First-principles data

Task: estimate the HSE06 ΔSCF on r²SCAN+rVV10 geometries result for a surface Si atom (bonded to 3 N, and to O of the adsorbate; 0.3 Å below the adsorbate-free surface's top heavy atom) beside the adsorbed product of the step AlMe2(OiPr) → AlMe(OiPr)* + Me* on clean β-Si3N4(0001) surface (at a coverage of 0.67/nm²) (remark: its lab check passed, but had no case like this; the surface is metastable, as it has a lower form; the product may have lower forms).
Answer: BE(Si 2p3/2) relative to E_vac of the surface prior to adsorption (single-line experimental calibration) 106.95 eV and Si 2p3/2 CLS relative to the substrate component 0.14 eV

Q: What does PBEsol ΔSCF on r²SCAN+rVV10 geometries give for a surface Si atom (bonded to 4 Ni and Si, and to N of the adsorbate; 0.1 Å above the adsorbate-free surface's top heavy atom) beside intact adsorbed SiH3(NEt2) on bare NiSi(010), in the setting Pnma, whose b is the shortest axis (coverage 0.89 per nm²) (remark: its lab check passed, but had no case like this; the thin slab distorts; the surface is metastable, as it has a lower form)?
A: The Si 2p3/2 core-level binding energy (CLBE, Fermi-level reference, aligned to one measured peak) is 100.35 eV and the Si 2p3/2 CLS relative to the substrate component is 0.58 eV.

Q: What does PBEsol ΔSCF on r²SCAN+rVV10 geometries give for a Si atom (in a molecule with no bond to the surface; bonded to O and 3 C) of intact adsorbed SiMe3(OEt) on Si(100)-(2×1), with one OH and one H on each dimer, and every OH on the same side of the row (coverage 0.85 per nm²) (remark: its lab check passed, but had no case like this; the surface is metastable, as it has a lower form)?
A: The BE(Si 2p3/2) relative to E_vac of the surface prior to adsorption (single-line experimental calibration) is 106.19 eV and the Si 2p3/2 CLS relative to the substrate component is 2.48 eV.

Q: What does HSE06 ΔSCF on r²SCAN+rVV10 geometries give for a Si atom (in a molecule with no bond to the surface; bonded to 3 O and C) of intact adsorbed Si(nPr)(OMe)3 on α-cristobalite SiO2(101) with 2.4 OSiMe3 and 2.4 OH per nm² (coverage 0.61 per nm²) (remark: its lab check passed, but had no case like this; one of several forms of this termination)?
A: The BE(Si 2p3/2) relative to E_vac of the surface prior to adsorption (single-line experimental calibration) is 106.88 eV and the Si 2p3/2 CLS relative to the substrate component is -0.99 eV.